Computed values

| compound | symmetry | system | functional | remark | result | experimental value |
|---|---|---|---|---|---|---|
| CoNi₃ | P6₃/mmc, hexagonal | - | r²SCAN | - | mean density of states in a window of roughly ±0.2 eV centred on E_F 1.268 states/eV per atom; spin polarization ratio near the Fermi energy -80.07 %; maximum atom-resolved spin moment 2.030 μB | CoNi3 (Fm-3m): ordered moment = 1.9 μB (for Co, neutron diffraction) |
| Sr₂SnTiO₆ | Pmm2, orthorhombic | - | rigid-ion Morse (force field) | doubtful | atomic volume 12.8 Å3/atom | - |
| W₃MoS₄Te₄ | P3m1, trigonal | (0001) biaxial strain, ε = +2% | rev-vdW-DF2 | - | atomic volume 22.0 Å3/atom | - |
| TaMn2Al | Fm-3m | - | SevenNet-l3i5 (machine-learned potential) | - | atomic volume 13.4 Å3/atom | - |
| YCu2PS2 | I4/mmm | - | MACE-MPA-0 (machine-learned potential) | - | minimum optical phonon frequency ω_min at the Γ point (imaginary modes negative) 29.74 cm⁻¹ | - |
| GdLaRu₄Si₄ | Cmmm, orthorhombic | biaxially strained by +1% in the (010) plane, cell otherwise fixed | r²SCAN | - | net spin moment 0.72 μB per atom | - |
| Sn3S5Se | P3m1 | - | GW (G0W0@PBE) | - | calculated electronic band gap 1.46 eV | - |
| InGa₃TeSe₃ | P3m1, trigonal | ε_[11-20] = +3%, uniaxial | PET-OMat-S+D3(BJ) (machine-learned potential) | - | strain-induced change in total energy 4.257 meV atom⁻¹; axial stress under uniaxial loading (tensile positive) 1.681 GPa | - |
| MgAu₂C₂ | P-3m1, trigonal | - | revPBE | - | calculated electronic band gap 0.00 eV | - |
| delta1-MoN | - | (0001) biaxial strain, ε = +3% | PBEsol | - | mean density of states in a window of roughly ±0.2 eV centred on E_F 0.558 states/eV per atom; average electron speed at the Fermi level 6.016 10⁵ m/s; strain-induced change in total energy 34.88 meV atom⁻¹; mean in-plane stress σ_∥ (positive = tensile) 18.43 GPa | - |
| FeCo₆Pt₇ | P4/mmm, tetragonal | - | EAM (force field) | - | elastic modulus C44 96.18 GPa; Poisson's ratio (Hill) 0.372; polycrystalline P-wave velocity 4.417 km s⁻¹; polycrystalline transverse sound velocity 1.996 km s⁻¹; θ_D from elastic constants 285.9 K | - |
| cubic BaTiO3 | Pm-3m | - | PBEsol | - | minimum optical phonon frequency ω_min at the Γ point (imaginary modes negative) -198.0 cm⁻¹; average high-frequency dielectric constant 6.796; orientationally averaged refractive index in the long-wavelength limit 2.607; refractive index difference n_e − n_o 0.000 | refractive index = 2.4 (cubic perovskite, single crystal); BaTiO3 (P4mm): electronic permittivity = 5.76 (approximate, square of visible refractive index 2.4); BaTiO3 (tetragonal, P4mm): size of the birefringence = 0.072 (single crystal, at 546.1 nm) |
| MgZnV2F10 | C2 | - | r²SCAN | - | maximum atom-resolved spin moment 1.872 μB | - |
| PtAl₂ | Fm-3m, cubic | at the lattice parameters of PtIn₂ | MS2 | - | mean density of states in a window of roughly ±0.2 eV centred on E_F 0.446 states/eV per atom; average electron speed at the Fermi level 9.409 10⁵ m/s | - |
| L11 CoPt | - | - | vdW-DF-C09 | - | net spin moment 1.08 μB per atom | CoPt (tetragonal, P4/mmm): saturation moment per atom = 1.18 μB (low temperature) |
| NaCl-type LaBi | - | - | PBE | without LO-TO splitting | ω_max(Γ) 106 cm⁻¹ | - |